compound & space group & case & theory & remark & result \\
\hline
RuIr2Co & Cm & (010) surface, 5.4 Å film & PBEsol & - & ⟨d$_{NN}$⟩ 2.496 angstrom; z$_{max}$ − z$_{min}$ of the slab's atomic positions 3.834 angstrom; shortest interatomic contact 2.465 angstrom \\
Co2B & I4/mcm & Ge substituting for Co, 1 in 16 & PBEsol & - & a-axis length 4.951 angstrom; lattice parameter c 4.166 angstrom; mean dopant-site bond length (CN = 15) 2.476 angstrom; relative change in mean atomic volume 1.535 % \\
Ti$_{2}$Ta$_{2}$Ru$_{3}$Cu(11$\bar{2}$0) surface & #160 & thickness t = 10.9 Å & r2SCAN+D3(BJ)-ATM & - & computed band gap E$_{g}$ 0.00 eV \\
Ni$_{2}$ZrGe$_{2}$ & #139 & - & PBEsol+DMFT & - & largest paramagnetic-state d-shell local moment at long times 0.074 Bohr magnetons; instantaneous d-shell moment (maximum over sites) 0.971 Bohr magnetons; quasiparticle mass enhancement 1.183 \\
V$_{5}$Al$_{3}$(100) surface & #119 & thickness t = 7.4 Å & PBEsol & - & surface energy per unit area 2.40 J m-2 \\
CaLaCo$_{4}$ & #216 & Sr replacing Ca (Sr$_{Ca}$), 1 in every 4 substituted & r2SCAN & - & density of states N(E) averaged over approximately E$_{F}$ ± 0.4 eV 0.971 states/eV per atom; spin polarisation of the electronic states near the Fermi level -62.93 %; net spin magnetisation per cell 18.04 Bohr magnetons; maximum site-projected spin moment 1.536 Bohr magnetons \\
PtAlO$_{4}$ & #109 & F replacing O (F$_{O}$) (next to 2 Al and 1 Pt), 1 in every 16 substituted & N12 & - & density of states N(E) averaged over approximately E$_{F}$ ± 0.4 eV 0.423 states/eV per atom \\
Ta$_{3}$W$_{2}$Mo$_{4}$ & #164 & neutral vacancy on the W sublattice (V$_{W}$), supercell of 36 atoms & r2SCAN & - & displacement d$_{max}$ of the most displaced host atom 0.074 angstrom \\
Rh$_{3}$Pt$_{7}$(100) surface & #12 & thickness t = 13.7 Å & r2SCAN & - & ⟨d$_{NN}$⟩ 2.674 angstrom; z$_{max}$ − z$_{min}$ of the slab's atomic positions 12.12 angstrom; shortest interatomic contact 2.629 angstrom \\
Ca2HfZrSb4 & P2/m & neutral Sb-on-Hf antisite, 32-atom cell & MS-PBEl & - & density of states N(E) averaged over approximately E$_{F}$ ± 0.4 eV 0.244 states/eV per atom \\
RbBeF$_{3}$ & #19 & - & HSE06 & - & atomic volume 17.0 Å^3/atom \\
β-Nb2C & P-31m & Zr substituting for Nb, 1 in 18 & r2SCAN+rVV10 & - & energy of substitution 0.14 eV \\
AgNiO$_{2}$ (silver nickelate) & #12 & (100) surface, thickness t = 15.6 Å & r2SCAN & - & CBM depth below vacuum 5.22 eV \\
MAX-phase Zr$_{2}$InN & - & C replacing N (C$_{N}$), 1 in every 8 substituted & HSE06 & - & density of states N(E) averaged over approximately E$_{F}$ ± 0.4 eV 0.331 states/eV per atom \\
HfPtPd$_{2}$(001) surface & #63 & thickness t = 9.2 Å & LDA & - & density of states N(E) averaged over approximately E$_{F}$ ± 0.2 eV 0.320 states/eV per atom \\
NaIrPb$_{2}$O$_{6}$ & #146 & neutral interstitial H (H$_{i}$), 40-atom supercell, elemental reference states & LDA & doubtful: it includes the strain energy of another functional's geometry & ΔE$_{f}$ -1.12 eV \\
NpSi & Cmcm & (001) surface, 10.2 Å film & r2SCAN & - & E$_{vac}$ − E$_{F}$ 4.14 eV \\
TeSePtS$_{6}$ & #8 & - & r2SCAN+D3(BJ) & doubtful: the cell and its end members may not have kept one structure & energy of mixing ΔE$_{mix}$ (reference states: Te$_{2}$PtS$_{6}$ and Se$_{2}$PtS$_{6}$, both in space group C2/m) 13.07 meV/atom \\
Mg$_{2}$ZnS$_{2}$Se(110) surface & #36 & thickness t = 18.0 Å & r2SCAN & - & CBM depth below vacuum 3.15 eV \\
Ba$_{3}$SrNb$_{2}$O$_{9}$ & #164 & Re replacing Nb (Re$_{Nb}$), doped with 25% rhenium & LDA & - & computed largest gap near E$_{F}$ 1.720 eV; computed gap between the highest occupied and lowest unoccupied levels 0.000 eV \\
MoO$_{2}$ (molybdenum dioxide) & #225 & P replacing O (P$_{O}$), 1 in every 32 substituted & r2SCAN & - & net spin magnetisation per cell 31 Bohr magnetons \\
MoPd$_{6}$Al & #123 & Sn replacing Al (Sn$_{Al}$), 1 in every 4 substituted & r2SCAN & doubtful & net spin magnetisation per cell 4.975 Bohr magnetons \\
CoSeBr & #2 & Bi replacing Se (Bi$_{Se}$), 1 in every 12 substituted & rVV10 & - & net spin magnetisation per cell 0.997 Bohr magnetons; maximum site-projected spin moment 0.323 Bohr magnetons \\
ZrVS$_{4}$ & #7 & - & r2SCAN & - & atomic volume 19.1 Å^3/atom \\
SrMg2PtGe & I4mm & In substituting for Mg, 1 in 10 & PBEsol & - & energy of substitution -0.26 eV \\
GeSiO4 & P-421m & - & SevenNet-l3i5 (machine-learned potential) & - & formation energy per atom -2.09 eV atom⁻¹ \\
TiSbTe & C2/m & neutral Ti-on-Te antisite, 30-atom cell, from the pure elements & r2SCAN+D3(BJ) & doubtful: it includes the strain energy of another functional's geometry & ΔE$_{f}$ 2.84 eV \\
HfTiNbSi$_{6}$ & #8 & neutral vacancy on the Si sublattice (V$_{Si}$) (next to 4 Hf, 4 Si and 1 Ti), supercell of 36 atoms & r2SCAN & - & mean outward relaxation of the nearest neighbours around the defect 0.057 angstrom; displacement d$_{max}$ of the most displaced host atom 0.194 angstrom \\
In2Al2GaP4As & Imm2 & - & LMBJ & - & harmonic mean of the directional hole effective masses 0.393 m_e \\
MgLaNi$_{2}$Ga$_{2}$(11$\bar{2}$0) surface & #164 & thickness t = 8.4 Å & HSE12s & - & computed band gap E$_{g}$ 0.00 eV \\
delafossite cuprous aluminate & #166 & - & TM & - & computed largest gap near E$_{F}$ 1.972 eV; computed gap between the highest occupied and lowest unoccupied levels 1.972 eV \\
K2TeBr4 & I4/mmm & - & TM & doubtful & harmonic mean of the directional hole effective masses 3.424 m_e \\